Computed values

[optB88-vdW] C3Br5AuClN (P21/m) (remark: doubtful: it includes the strain energy of another functional's geometry): formation enthalpy = 0.1 eV atom⁻¹
[PBEsol] In₅Ni₄ (I4/mmm): volume per atom = 16 A^3/atom
[HSE06] CdSrRb₂Sb₂ (P4̄m2): theoretical band gap = 1.1 eV
[HSE06] Nb3Si (I-4): density of states within about 0.4 eV of the Fermi energy = 0.591 states/eV per atom
[PET-OMat-S (machine-learned potential)] Sn₂Rh₃CoSc₂ (Fmmm), +1.5% uniaxial strain along [100]: energy difference ΔE with respect to the unstrained lattice = 1.289 meV/atom, applied uniaxial stress (σ > 0 for tension) = 1.695 GPa
[r2SCAN] TlNiTe (C2/m): mean distance between the tellurium site and the 3 closest atoms = 2.514 Å
[HSE12s] Pt6InSb (P4/mmm): density of states within about 0.2 eV of the Fermi energy = 0.279 states/eV per atom
[r2SCAN] HgCd₂BeS₄ (I4̄2m): energy at which optical absorption first reaches 10 per micrometre = 2.822 eV, R(589 nm) = 21.90 %, index of refraction at 589 nm = 2.738, optical constant k at λ = 589 nm = 0.222, index of refraction at 193 nm = 2.465, optical constant k at λ = 193 nm = 1.636